Computed values

monoclinic BiCuO2 (P21/m); rev-vdW-DF2; total magnetic moment per atom 0.00 μ_B/atom
AgBi5Nb4O18 (Cm); r2SCAN+rVV10; E_form -2.15 eV per atom
orthorhombic Zr2Ni3Ge4 (Cmce); DFT-r2SCAN; average energy of a set of vacancies 0.95 eV
In7SbSe20 (P1); r2SCAN+rVV10; total magnetic moment per atom 0.00 μ_B/atom
orthorhombic Hg2BeTe3 (Cmc21), start: HSE06; G0W0 from HSE06 with spin-orbit coupling; calculated bandgap 1.26 eV
trigonal Bi4As2S3 (P-3m1); DFT-HSE06; calculated bandgap 0.91 eV
Mo5GeB2 (I4/mcm); DFT-r2SCAN; E_form -0.31 eV per atom
TaWB (Fmmm); DFT-r2SCAN; total magnetic moment per atom 0.00 μ_B/atom
Ga4SnSb2Se (I-42m); DFT-r2SCAN; total magnetic moment per atom 0.00 μ_B/atom
orthorhombic ZrGe2 (Fddd); DFT-r2SCAN; E_form -0.54 eV per atom
TiNb4C4 (C2/m); DFT-r2SCAN; ρ 7.14 g/cm3; energy above the convex hull of competing phases -17 meV per atom; cohesive energy 7.52 eV per atom; total DOS at the Fermi energy 0.28 per eV per atom
monoclinic Co2PtNb4Se12 (C2/m), (40-1) facet, without spin polarization; r2SCAN+rVV10; γ_surf 0.29 J/m2
tetragonal Ga2SiTe (I-42d), Ga self-interstitial (Ga(i)); r2SCAN+rVV10; relaxation volume of one Ga interstitial 22.4 Å3; change in total magnetic moment of the cell on adding one Ga atom 0.00 Bohr magnetons
Sb4Se3S3 (Pmc21), interstitial Zn; the study of a defect (r2SCAN+rVV10, against HSE06's band edges); defect formation enthalpy at mid-gap EF under the growth conditions most favourable to the defect 0.86 eV; energy to form the interstitial from its elemental reservoir at a mid-gap Fermi level -0.55 eV
tetragonal Ba8HfZr7O24 (I4/mmm); DFT-r2SCAN; ρ 6.44 g/cm3; energy above the convex hull of competing phases 0 meV per atom; cohesive energy 6.87 eV per atom
tetragonal Y3HfGa12 (P4/mmm); DFT-r2SCAN; total magnetic moment per atom 0.00 μ_B/atom
monoclinic Ta11WSi24 (C2); DFT-r2SCAN; bulk modulus K 199 GPa
orthorhombic MgNi2P (Pnma), (110) facet, without spin polarization; DFT-r2SCAN; vacuum work function 4.39 eV
Ag4HgGe2S7 (Cc), (11-1) surface; r2SCAN+rVV10 (remark: may be polar); γ_surf 0.46 J/m2
tetragonal Mg2HgTe3 (I-4m2); DFT-r2SCAN; ρ 5.09 g/cm3; energy above the convex hull of competing phases 10 meV per atom; cohesive energy 2.55 eV per atom
Cu3Au-type VPt3; DFT-r2SCAN; ρ 17.83 g/cm3; energy above the convex hull of competing phases -22 meV per atom; cohesive energy 5.95 eV per atom; total DOS at the Fermi energy 0.95 per eV per atom
orthorhombic MoNiP (Pnma), (112) facet, without spin polarization; DFT-r2SCAN; vacuum work function 4.72 eV
rhombohedral Y2SnI2 (R-3m); r2SCAN+rVV10; shear modulus of elasticity 15 GPa; elastic modulus 37 GPa
Sc4V23PdGe24 (C2), (110) surface; DFT-r2SCAN; γ_surf 1.82 J/m2